Simulation summary

In experiments on unstrained PtS (P42/mmc), the optical gap is 0.8 eV (298 K). According to MGGAC, PtS [P42/mmc] (+2.25% shear strain between [001] and [100]) has a calculated band gap of 1.16 eV.